First-principles data

| Formula | Symmetry | System | Functional | Average isomer shift relative to Ir metal [mm/s] |
|---|---|---|---|---|
| La2Ir4GeP3 | P-4m2 | 193Ir Mössbauer spectroscopy | r²SCAN | -0.25 |
| La2Ni5Ir5 | Pmmm | 193Ir Mössbauer spectroscopy | r²SCAN | 1.43 |
| Sc6Ir5In | Immm | 193Ir Mössbauer spectrum | r²SCAN | 1.24 |
| CoRu2Ir3 | P21/m | 193Ir Mössbauer spectrum | r²SCAN | 0.74 |
| Ca2Ir5SnSi2 | P4/mbm | 193Ir Mössbauer spectroscopy | r²SCAN | -0.41 |
| Ir3Ga2Al | P4/mmm | 193Ir Mössbauer spectroscopy | r²SCAN | -1.05 |
| Co4Ir3 | I4/mmm | 193Ir Mössbauer spectroscopy | r²SCAN | 0.15 |
| Ir6GaAl5 | Cmmm | 193Ir Mössbauer spectrum | r²SCAN | -0.67 |